First-principles data

HSE predicts that antimony substituting for nitrogen in AlN (charge +3, spin 3/2, about C3v symmetry, nucleus: Al with 4 N at 1.84 to 1.96 Å and 1 Al at 2.55 Å, 4.62 Å from the atom with the most spin, mean of 3 alike) (remark: the ground state is unsure) has an aluminum-27 nuclear quadrupole coupling eQV_zz/h of -10.4 MHz, a quadrupolar asymmetry parameter η_Q of 0.87, a Voronoi spin population of the atom of 0.011 electrons, a s-orbital spin population in the atom's PAW sphere of 0.001 electrons, a local p-channel spin population (PAW-sphere projection) of 0.005 electrons and a N_d↑ − N_d↓ in the atom's PAW sphere of 0.003 electrons.